The band of the Hf-O stretch of OH bonded to Al and Hf (mixed with the Al-O stretch of OH bonded to Al and Hf; one mode per cell) at the reacting site after the step Hf-O-H* + AlMe3 → Hf-O-AlMe2* + CH4 (earlier: HfCl4 binds at O-H and loses Cl as HCl, then H2O replaces the grafted group's Cl with OH, releasing HCl (three times)) on α-cristobalite SiO2(101) with 4.9 single silanols per nm² (1.6 nm² cell) was studied in r²SCAN+rVV10 (remark: the product may have lower forms), where its average length of the bonds undergoing the stretching vibration equals 2.072 Å, its bond-parallel Cartesian force constant k∥ between the two bonded atoms equals 11.3 eV/Å² and its participation of the named motion in the band equals 35 %. Within rev-vdW-DF2, the band of the C-C stretch of CH3 bonded to C (mixed with the rock of CH3 bonded to C; bend of CH bonded to two C and Ru; the lower in wavenumber of 2 such; one mode per cell) at the reacting site after the step Si-H* + Ru(EtCp)(dmpd) → Si-Ru(EtCp)* + Hdmpd (dmpd = 2,4-dimethylpentadienyl) on H-passivated Si(100)-2×1 surface made up of H–Si–Si–H dimers (in-plane cell area of 1.2 nm²) (remark: the product may have lower forms) is found to have an average length of the bonds undergoing the stretching vibration of 1.527 Å. The band of the O-H stretch of hydrogen-bonded OH bonded to two Al (the higher in wavenumber of 2 such; 3 modes per cell) at the reacting site after the step O-H* + Si(nPr)Cl3 → O-Si(nPr)Cl2* + HCl on hydroxylated α-Al2O3(0001) surface with 15.3 bridging OH groups per nm² (in-plane cell area of 1.4 nm²) was studied in PBEsol (remark: the product may have lower forms), where its average length of the bonds undergoing the stretching vibration equals 0.976 Å. Within r²SCAN+rVV10, the band of the Si-Cl stretch of Cl bonded to Si (the lower in wavenumber of 2 such; one mode per cell) at the reacting site after the step O-Si(SiCl3)Cl2* + H2O → O-Si(SiCl3)Cl(OH)* + HCl (earlier: Si2Cl6 binds at O-H and loses Cl as HCl; SiCl3 = trichlorosilyl) on a-InGaZnO4 terminated by OH at an areal density of 6.9 nm⁻² (in-plane cell area of 1.2 nm²) (remark: one small patch, and a learned potential made the glass; the product may have lower forms) is found to have an average length of the bonds undergoing the stretching vibration of 2.110 Å, a bond-parallel Cartesian force constant k∥ between the two bonded atoms of 9.9 eV/Å² and a participation of the named motion in the band of 56 %. The band of the Si-C stretch of CH3 bonded to Si (one mode per cell) at the reacting site before the step SiMe3* → SiMe2* + Me* (earlier: SiMe3(NMe2) dissociates at its bond to NMe2) on adsorbate-free Ru(0001) (in-plane cell area of 1.0 nm²) was studied in rev-vdW-DF2, where its average length of the bonds undergoing the stretching vibration equals 1.904 Å. Within r²SCAN+rVV10, the band of the symmetric C-H stretch of CH3 bonded to N (5 modes per cell) at the reacting site after the step Hf(NMe2)4 → Hf(NMe2)3* + NMe2* on bare Ge(100), with buckled dimers (p(2×2)) (1.3 nm² cell) (remark: the product may have lower forms) is found to have an average length of the bonds undergoing the stretching vibration of 1.099 Å and a bond-parallel Cartesian force constant k∥ between the two bonded atoms of 28.2 eV/Å². The band of the symmetric N-H stretch of hydrogen-bonded NH2 bonded to Si (one mode per cell) at the reacting site after the step N-H* + RuCp2 → N-Ru(C5H5)* + CpH on β-Si3N4(0001) surface terminated with 6.0 NH2 and 6.0 NH per nm² (in-plane cell area of 1.5 nm²) was studied in r²SCAN+rVV10 (remark: the product may have lower forms), where its average length of the bonds undergoing the stretching vibration equals 1.014 Å, its bond-parallel Cartesian force constant k∥ between the two bonded atoms equals 40.3 eV/Å² and its hydrogen-bonding distance r(H···C) equals 2.39 Å. Within rev-vdW-DF2, the band of the antisymmetric C-H stretch of CH3 bonded to Al (2 modes per cell) at the reacting site after the step O-H* + AlMe3 → O-AlMe2* + CH4 on OH-covered monoclinic HfO2(-111) (2.3 terminal OH nm⁻², 2.3 bridging OH nm⁻²) (in-plane cell area of 1.3 nm²) (remark: the product may have lower forms) is found to have an average length of the bonds undergoing the stretching vibration of 1.105 Å. The band of the symmetric C-H stretch of CH3 bonded to N (5 modes per cell) at the reacting site after the step Ti(NMe2)4 → Ti(NMe2)3* + NMe2* on bare Ir(111) (1.0 nm² cell) was studied in rev-vdW-DF2 (remark: the product may have lower forms), where its average length of the bonds undergoing the stretching vibration equals 1.111 Å. Within rev-vdW-DF2, the band of the C-C stretch of CH3 bonded to C (2 modes per cell) at the reacting site after the step ZnEt2 → ZnEt* + Et* on adsorbate-free Mo(110) (in-plane cell area of 1.1 nm²) (remark: the product may have lower forms) is found to have an average length of the bonds undergoing the stretching vibration of 1.526 Å. The band of the antisymmetric Si-C stretch of CH3 bonded to Si and W (one mode per cell) at the reacting site after the step SiMe3(NMe2) → SiMe3* + NMe2* on adsorbate-free W(110) (in-plane cell area of 1.1 nm²) was studied in rev-vdW-DF2 (remark: the product may have lower forms), where its average length of the bonds undergoing the stretching vibration equals 1.928 Å. Within rev-vdW-DF2, the band of the Si-H stretch of SiH bonded to two Ge and Si (one mode per cell) at the reacting site after the step BH3(g) → BH2* + H* (at the two atoms of one dimer (bare Si and bare Si)) on clean Si0.25Ge0.75(001) (2 × 1) (in-plane cell area of 2.5 nm²) (remark: the product may have lower forms) is found to have an average length of the bonds undergoing the stretching vibration of 1.514 Å.